Simulation summary

corundum (alumina), complex of Al-site La and Al-site Y, charge +1, spin 1/2, about C1 symmetry, nucleus: O with 2 Al at 1.88 to 1.95 Å, 1 O at 2.12 Å, 1 La at 2.20 Å and 1 Y at 2.26 Å, 2.12 Å from the atom with the most spin; r²SCAN on HSE06 geometries (remark: in a test radical the isotropic part was over 25% off the all-electron value); ¹⁷O A_iso -83.8 MHz; anisotropic part b of the ¹⁷O hyperfine interaction (A∥ = a_iso + 2b) -65.0 MHz
zircon-type hafnium silicate, Hf-site Co, charge -3, spin 1, about C2v symmetry, nucleus: O with 1 Si at 1.60 Å, 1 Hf at 2.00 Å and 1 Co at 2.25 Å, 2.25 Å from the atom with the most spin, mean of 2 alike; PBEsol on HSE06 geometries; ¹⁷O A_iso -10.2 MHz; anisotropic part b of the ¹⁷O hyperfine interaction (A∥ = a_iso + 2b) -2.64 MHz; e²qQ/h for ¹⁷O -3.04 MHz; Voronoi atomic spin population ρ 0.018 electrons
monoclinic hafnium oxide, complex of Hf-site Ba and H at an interstitial site, charge 0, spin 1/2, about C1 symmetry, nucleus: O with 1 O at 2.04 Å and 4 Hf at 2.12 to 2.77 Å, with the most spin; r²SCAN on HSE06 geometries (remark: this charge is never the stable one; in a test radical the isotropic part was over 25% off the all-electron value); ¹⁷O A_iso -109 MHz; anisotropic part b of the ¹⁷O hyperfine interaction (A∥ = a_iso + 2b) -84.2 MHz
ordered Hf0.5Zr0.5O2 (Pc), complex of O-site N and Hf-site Ta, polar orthorhombic phase, Hf and Zr in alternate (001) planes, charge +1, spin 1/2, on the O site with 2 Hf and 1 Zr at a mean 2.11 Å, about C1 symmetry, nucleus: O with 2 Zr at 2.03 to 2.15 Å and 1 Hf at 2.14 Å, 2.86 Å from the atom with the most spin; HSE06 (remark: this charge is never the stable one); ¹⁷O A_iso -6.98 MHz; anisotropic part b of the ¹⁷O hyperfine interaction (A∥ = a_iso + 2b) -3.28 MHz; e²qQ/h for ¹⁷O 1.85 MHz; quadrupolar asymmetry parameter η_Q 0.85; Voronoi atomic spin population ρ 0.018 electrons; N_s↑ − N_s↓ in the atom's PAW sphere 0.001 electrons
rutile tin dioxide, Sn-site Co, charge 0, spin 1/2, about D2h symmetry, nucleus: O with 1 Co at 1.92 Å and 2 Sn at 2.11 Å, 1.92 Å from the atom with the most spin, mean of 2 alike; PBEsol on HSE06 geometries; ¹⁷O A_iso -3.36 MHz; anisotropic part b of the ¹⁷O hyperfine interaction (A∥ = a_iso + 2b) -13.5 MHz; e²qQ/h for ¹⁷O 6.61 MHz; Voronoi atomic spin population ρ 0.073 electrons
monoclinic zirconia, complex of O-site C and Zr-site Mg, charge -1, spin 1/2, on the O site with 3 Zr at a mean 2.09 Å, about C1 symmetry, nucleus: O with 4 Zr at 2.15 to 2.29 Å, 4.77 Å from the atom with the most spin; DD-PBE0 on HSE06 geometries (remark: this charge is never the stable one); ¹⁷O A_iso -4.25 MHz; anisotropic part b of the ¹⁷O hyperfine interaction (A∥ = a_iso + 2b) -1.13 MHz; e²qQ/h for ¹⁷O -0.55 MHz; Voronoi atomic spin population ρ 0.007 electrons
α-quartz germanium dioxide (P3121), complex of O-site F and O-site F, charge +1, spin 1/2, about C1 symmetry, nucleus: O with 2 Ge at 1.74 to 1.76 Å, 3.07 Å from the atom with the most spin; r²SCAN on HSE06 geometries (remark: this charge is never the stable one; in a test radical the isotropic part was over 25% off the all-electron value); ¹⁷O A_iso -18.5 MHz; anisotropic part b of the ¹⁷O hyperfine interaction (A∥ = a_iso + 2b) -3.31 MHz
B1 magnesium oxide, complex of Mg-site Ti and a Mg vacancy, charge +1, spin 1/2, about Cs symmetry, nucleus: O with 5 Mg at 2.01 to 2.07 Å, 3.06 Å from the atom with the most spin, mean of 2 alike; r²SCAN on HSE06 geometries (remark: HSE06, which gave the structure, may spread the hole too far; in a test radical the isotropic part was over 25% off the all-electron value); ¹⁷O A_iso -6.97 MHz; anisotropic part b of the ¹⁷O hyperfine interaction (A∥ = a_iso + 2b) -9.36 MHz
β-Ga2O3 (C2/m), Ca on Ga's site next to interstitial Ga, charge +1, spin 1/2, on the Ga site with 6 O at a mean 2.00 Å, about C1 symmetry, nucleus: O with 4 Ga at 1.90 to 2.11 Å, 2.92 Å from the atom with the most spin; DD-PBE0 on HSE06 geometries (remark: this charge is never the stable one); ¹⁷O A_iso -80.0 MHz; anisotropic part b of the ¹⁷O hyperfine interaction (A∥ = a_iso + 2b) -10.2 MHz; e²qQ/h for ¹⁷O -2.08 MHz; Voronoi atomic spin population ρ 0.070 electrons
alpha-quartz SiO2 (P3221), S on O's site next to Zr on Si's site, charge +3, spin 1/2, about C1 symmetry, nucleus: O with 2 Si at 1.59 to 1.64 Å, 3.88 Å from the atom with the most spin; r²SCAN on HSE06 geometries (remark: in a test radical the isotropic part was over 25% off the all-electron value); ¹⁷O A_iso -3.96 MHz; anisotropic part b of the ¹⁷O hyperfine interaction (A∥ = a_iso + 2b) -0.86 MHz
anatase titanium dioxide, Ti-site Cr, charge +1, spin 1/2, about Cs symmetry, nucleus: O with 2 Ti at 1.93 to 1.96 Å and 1 Cr at 1.98 Å, 1.98 Å from the atom with the most spin; r²SCAN on HSE06 geometries (remark: in a test radical the isotropic part was over 25% off the all-electron value); ¹⁷O A_iso 1.76 MHz; anisotropic part b of the ¹⁷O hyperfine interaction (A∥ = a_iso + 2b) 1.92 MHz
bixbyite yttrium oxide, complex of Y-site Al and Y-site Al, charge -1, spin 1/2, on the Y site with 6 O at a mean 2.28 Å and the Y site with 6 O at a mean 2.28 Å, about C1 symmetry, nucleus: O with 1 Al at 1.86 Å and 3 Y at 2.37 to 2.40 Å, 2.4 Å from the atom with the most spin; r²SCAN on HSE06 geometries (remark: in a test radical the isotropic part was over 25% off the all-electron value); ¹⁷O A_iso -21.3 MHz; anisotropic part b of the ¹⁷O hyperfine interaction (A∥ = a_iso + 2b) -2.48 MHz
ZrSiO4 (I41/amd), Al on Si's site next to F on O's site, charge -1, spin 1/2, about Cs symmetry, nucleus: O with 1 Si at 1.61 Å and 2 Zr at 2.19 to 2.21 Å, 2.21 Å from the atom with the most spin, mean of 2 alike; r²SCAN on HSE06 geometries (remark: in a test radical the isotropic part was over 25% off the all-electron value); ¹⁷O A_iso 1.97 MHz; anisotropic part b of the ¹⁷O hyperfine interaction (A∥ = a_iso + 2b) -1.09 MHz